Computed values

crystal  space group  theory  result
orthorhombic MgPtZn  No. 38  r2SCAN meta-GGA  Fermi-level density of states g(EF) in the presence of SOC 0.24 per eV per atom; cohesive energy with SOC 3.39 eV/atom
orthorhombic SrCr2O4  No. 59  r2SCAN+U  magnetic moment per atom 0.00 Bohr magnetons per atom
hexagonal K3BaI4  No. 194  r2SCAN+rVV10  electron effective mass in the ab plane 0.47 m0; electron effective mass along c 0.55 m0
triclinic AuNp(PO4)2  No. 2  r2SCAN+U  neptunium site moment 1.92 Bohr magnetons
monoclinic SrCuInS3  No. 11  r2SCAN meta-GGA  Cu quadrupolar coupling constant CQ (absolute value) 5.95 MHz; frequency of the uppermost Cu NQR line 3.28 MHz; principal component of the electric field gradient at the indium site -6.97 ×10²¹ V/m²; In quadrupolar asymmetry parameter ηQ 0.24; In quadrupolar coupling constant CQ (absolute value) 130 MHz; frequency of the uppermost In NQR line 21.6 MHz
tetragonal CaSc2Zn3  No. 123  r2SCAN meta-GGA  closest Sc–Zn contact distance 2.84 Å; closest Ca–Zn contact distance 3.16 Å
orthorhombic V2CoPt3  No. 65  r2SCAN meta-GGA  intraband plasma frequency 3.12 eV; √⟨v_F²⟩ 2.73 ×10⁵ m/s; ρ0 × λ 15.2 ×10⁻¹⁶ Ω m²; smallest principal plasma frequency 1.72 eV; maximum Drude plasma frequency 3.90 eV; best-axis ρλ 9.54 ×10⁻¹⁶ Ω m²
orthorhombic PdIrVS4  No. 74  r2SCAN meta-GGA  magnetic moment per atom 0.24 Bohr magnetons per atom